First-principles data

amorphous In-Ga-Zn oxide (In:Ga:Zn = 2:1:1), O atom (neighbours Ga at 1.91 Å (which has 5 O), Zn at 1.97 Å (4 O), In at 2.17 Å (6 O), Zn at 2.34 Å (5 O); 2.36 Å from the defect) at interstitial H (charge 0; as H on metal; nearest metals Ga at 1.9 Å, Zn at 2.6 Å, Ga at 2.7 Å, Ga at 2.8 Å and In at 2.9 Å); LAK on r²SCAN geometries (remark: a learned potential made the glass; this form is never the stable one in HSE06); Fermi contact coupling A_iso of ¹⁷O -28.3 MHz; smallest-magnitude principal value of the ¹⁷O hyperfine tensor 0.3 MHz; oxygen-17 principal hyperfine parameter A of intermediate magnitude 0.6 MHz; principal ¹⁷O hyperfine coupling constant of largest magnitude -85.6 MHz
scission of surface-bound W(C2H5)F3 into surface-bound WF3 and C2H5 on W(110); rev-vdW-DF2 (remark: this method puts whole depositions too far uphill); reaction energy E_rxn, non-interacting separate adsorbates -0.51 eV
wurtzite AlN alloyed with B at 8.33% of the cation sites, (0001) growth plane, 0% biaxial strain, disorder represented by a single quasi-random Al44B4N48 supercell; r²SCAN+rVV10; mean in-plane Born effective charge of Al (plane normal to c) 2.53 e; mean BEC of Al along c 2.70 e; mean in-plane Born effective charge of B (plane normal to c) 2.35 e; mean BEC of B along c 2.35 e; mean in-plane Born effective charge of N (plane normal to c) -2.52 e; mean BEC of N along c -2.67 e
wurtzite AlN in P63mc, Ge on N's site, charge -1, atom: N with 4 Al at 1.85 to 1.90 Å, 3.2 Å from the defect; r²SCAN ΔSCF (remark: such values missed their lab check); N 1s core-electron binding energy shift (ΔCEBE) relative to the pristine lattice -0.72 eV; initial-state contribution to the N 1s core-level shift relative to the perfect crystal -0.66 eV; final-state relaxation contribution to the N 1s BE shift from the perfect-lattice value -0.06 eV
Ru (single atom) / free-standing pristine 1L InSe; RPBE on r²SCAN+rVV10 geometries (remark: not checked against measurements; may not be converged; a trap on the path costs more to leave; this method shows no barrier at that structure); penetration barrier through the sheet from the landing site -0.19 eV
*Ti(NH)F3 + *H → *Ti(NH)F2 + *HF on the mixed N/Ti-terminated TiN(100) surface; optB88-vdW//rev-vdW-DF2 (remark: the same calculation in rev-vdW-DF2 missed its lab check; freeing the products takes more than this barrier; only an estimate, as no saddle converged; a reactant or product has no intact minimum); reaction barrier referenced to the separately adsorbed reactants 1.80 eV
the gas-phase dissociation Ta(NEt)Cl3⁺ → TaCl3⁺ + NEt; ωB97M-V//ωB97X-D3(BJ) (remark: not checked against measurements); 0 K dissociation energy 4.44 eV
bare Ru(0001), surface Ru atom (bonded to 9 Ru, and to 2 O of the adsorbate; 0.1 Å above the adsorbate-free surface's top heavy atom) beside reacted O2 (split into 2 × O (on Ru)), coverage 0.99 per nm²; r²SCAN ΔSCF on r²SCAN+rVV10 geometries (remark: other products may be lower); Ru 3d5/2 XPS peak position on a Fermi-referenced binding-energy scale calibrated with one measured line 280.15 eV; ruthenium 3d5/2 core-electron binding energy shift (ΔCEBE) from the same level in the substrate 0.15 eV; initial-state part of BE(Ru 3d5/2) − BE(substrate Ru 3d5/2) 0.28 eV; final-state term of ΔE_B(Ru 3d5/2) relative to the substrate peak -0.13 eV
clean (001) surface of monoclinic HfO2, ordered monolayer of the carboxylic acid C19H38O2 (R-COOH → RCOO* + H*, R = octadecyl, H* on a surface anion), coverage 3.79 molecules nm⁻², 1 per surface cell; optB88-vdW on rev-vdW-DF2 geometries (remark: this kind of calculation missed its lab check; such changes were mostly too negative; includes a rearrangement of the surface); ΔΦ (vacuum level shift, no band bending) -1.79 eV
Hf(OEt)4 adsorbed on Si(100)-(2×1), with one H on each dimer atom, intact molecule, surface coverage 0.42 nm^-2; rev-vdW-DF2//r²SCAN+rVV10 (remark: not checked against measurements; counts from the monomer, though the vapour can be largely dimers); E_ad (negative values indicate attraction to the surface) -0.60 eV
thermal AB-cycle ALD of NiSi (A = Ni(CO)4, B = SiH3CH3) on Ni/Si-terminated NiSi(111), doses: 10 Pa for 2 s then 100 Pa for 10 s, with 5 s purges; a mean-field microkinetic model on optB88-vdW//rev-vdW-DF2 (worse than guessing on published processes) (remark: this model missed its lab check; growth from the precursor alone may be false; the model has no sink for the precursor's carbon, so any that stays limits growth; saturation is unsure, as dense layers rebuild the surface; no growth of NiSi, with solid C favoured; that may be false, as this functional puts deposition too far uphill; not yet steady); net Ni loading per cycle at T = 200 °C 0.040 atoms/nm²; net Si loading per cycle at T = 200 °C 0.00 atoms/nm²; net Ni loading per cycle at T = 400 °C 0.00 atoms/nm²; net Si loading per cycle at T = 400 °C 0.00 atoms/nm²
4H-SiC(0001), with one H on each top Si atom, after replacing 9.2 H per nm² by F, reaction H(surface) + 1/2 F2(g) → F(surface) + 1/2 H2(g), periodic surface cell, 0.98 nm² in area; HSE06//r²SCAN+rVV10 (remark: r2SCAN+rVV10 missed its lab check on metals; a rebuilt layer, which a real surface needn't reach; on the hexagonally stacked one of this polytype's two terraces); mean energy change of the reaction on going from zero to this coverage -4.04 eV
surface reaction Ti(N(CH3)2)2Cl2(ads) + Al(C2H5)2(ads) → Ti(N(CH3)2)2Cl(ads) + Al(C2H5)2Cl(ads) on aluminum-terminated γ-TiAl(110); harmonic transition-state theory on optB88-vdW//rev-vdW-DF2 (remark: the same calculation in rev-vdW-DF2 missed its lab check on barriers; a reactant or product has no intact minimum); log10 of the backward rate constant in site⁻¹ s⁻¹ at 300 °C and unit coverages 8.1
an O vacancy in amorphous Ga2O3, 180-atom sample no. 7; r²SCAN + transition-state theory (remark: a learned potential made the glass; not checked against measurements; corrected for the glass's own relaxation); log10(D [cm²/s]) (q = +2, T = 100 °C) -21.5; log10(D [cm²/s]) (q = +2, T = 200 °C) -17.1; log10(D [cm²/s]) (q = +2, T = 300 °C) -14.3; log10(D [cm²/s]) (q = +2, T = 400 °C) -12.4
gaseous Ru(MeCp)(dmpd), dmpd: 2,4-dimethylpentadienyl; ωB97M-V//PBE0-D3(BJ); multiplicity (2S + 1) of the ground state 1
clean Si0.25Ge0.75(001)-2×1, band of the twist of SiH2 bonded to two Si (mixed with the wag of SiH2 bonded to two Si; rock of SiH3 bonded to Si; one mode per cell) at the reacting site after the step Si2H6(g) → Si2H5* + H* (at the two atoms of one dimer (bare Si and bare Si)), computational cell 2.5 nm² in area; r²SCAN+rVV10 (remark: the product may have lower forms); vibrational frequency in the harmonic approximation 677 cm⁻¹